H(1 ML, fcc hollows)/Ru(0001) vs. amorphous HfO2 with 6.7 OH nm⁻², initial uptake of tetrakis(dimethylamido)hafnium with no inhibitor, at 10 Pa precursor / transition-state theory on rev-vdW-DF2//r²SCAN+rVV10 (no better than guessing on published processes) (remark: this method missed its lab check on sticking probabilities; first steps on ideal surfaces, not a film's selectivity; one patch of a glass that a learned potential made; the limits are for a further step that takes 1 s or no time; this approach missed its lab check on selectivity; uptake on H-covered Ru is rough) / lower limit of log10 of the uptake rate on H-precovered Ru divided by that on HfO2 at 150 °C -8.5 / lower limit of log10 of the uptake rate on H-precovered Ru divided by that on HfO2 at 250 °C -8.3 / lower limit of log10 of the uptake rate on H-precovered Ru divided by that on HfO2 at 350 °C -7.9 / upper-bound estimate of lg[R(H-covered Ru)/R(HfO2)], T = 150 °C -2.9 / upper-bound estimate of lg[R(H-covered Ru)/R(HfO2)], T = 250 °C -3.6 / upper-bound estimate of lg[R(H-covered Ru)/R(HfO2)], T = 350 °C -3.8